Calculated properties

Co7Mn (space group Fm-3m, No. 225), ε_biax = +2% in the (001) plane
functional: LDA
net spin moment: 1.00 Bohr magnetons per atom